Simulation summary

Compound  Symmetry  Case  Theory  Remark  Result
wurtzite AlN  P63mc  Ca on Al's site next to a vacancy of Al, net spin 1 μB at charge +1 and 0 μB at charge 0  DD-r2SCAN  the same atoms are lower as another defect  mass-weighted displacement ΔQ between charge states +1 and 0 1.48 amu^½ Å; max. atomic displacement, +1/0 0.12 Å
Hf0.5Zr0.5O2 + 12.5 at.% Ce (cation basis), orthorhombic Pbca, antipolar  -  clamped to the polar phase's (111) plane at -2% biaxial strain, in its own lowest orientation, one quasi-random Hf14Zr14Ce4O64 cell  r2SCAN  not checked against measurements  total energy relative to the ferroelectric orthorhombic (Pca2_1) film -8.1 meV per formula unit